compound; symmetry; system; theory; remark; result
Au3TaSe4; P-43m; V substituting for Ta, 1 in 4; r2SCAN; -; energy of substitution 0.63 eV
EuGa4; I4/mmm; (100) surface plane, 4.3 Å film; HSE06; -; magnetization M 1.50 Bohr magnetons per atom
Ag2Mg2Sn2Sr; R-3m; neutral strontium-on-magnesium antisite defect (SrMg), 28-atom cell; HSE06; -; N(E) within ~0.4 eV of EF 0.214 states/eV per atom
BaCa2Zn11; Immm; -; r2SCAN; -; volume 18.9 A^3/atom
AlLiMoOs; F-43m; (110) surface plane, 4.3 Å film; PBEsol; -; N(E) within ~0.2 eV of EF 1.004 states/eV per atom
AsScTe; P4/nmm; neutral native scandium interstitial (Sc_i), 24-atom cell; optB88-vdW; -; N(E) within ~0.4 eV of EF 0.185 states/eV per atom
Bi4La3LuO4S8; I4mm; -; mBEEF; doubtful: it includes the strain energy of another functional's geometry; ΔEf -1.87 eV per atom
melilite-type Ba2CuGe2O7; -; (100) surface plane, 4.2 Å film; r2SCAN+rVV10; -; maximum spin magnetic moment on a single atom 0.604 μB
Ga5Mn2; P4/mbm; substitutional molybdenum impurity at the manganese site (MoMn), 1 in 12; PBEsol; -; "N(E) within ~0.4 eV of EF 0.451 states/eV per atom; spin polarisation near the Fermi level -16.36 %; total spin magnetic moment of the cell 23.4 μB; maximum spin magnetic moment on a single atom 2.470 μB"
Mg4Ir2GeSi; P-6m2; Ga substituting for Ge, 1 in 4; r2SCAN; -; energy of substitution 0.13 eV
NbO4Yb; I41/amd; -; HSE06; -; volume 13.9 A^3/atom
ordered Ga2.5Al1.5N3P; Cm; substitutional tin impurity at the phosphorus site (SnP) (next to 3 Al and 1 Ga), 1 in 4; HSE06; doubtful: it includes the strain energy of another functional's geometry; energy of substitution 4.76 eV
Au2AgSn; P4/mmm; neutral Au vacancy, 32-atom cell; PBEsol; -; N(E) within ~0.4 eV of EF 0.306 states/eV per atom
Se6Sn2Te; -; neutral tellurium-on-tin antisite defect (TeSn) in a sheet, 27-atom cell, from the pure elements; r2SCAN; -; formation energy E_f 1.42 eV
ordered Ga0.25Al0.75As; R3m; substitutional lead impurity at the aluminum site (PbAl) (site 4 of 6), 1 in 18; BLYP; doubtful: it includes the strain energy of another functional's geometry; energy of substitution 2.29 eV
Co2Sc3Si4; C2/m; -; r2SCAN; -; volume 15.3 A^3/atom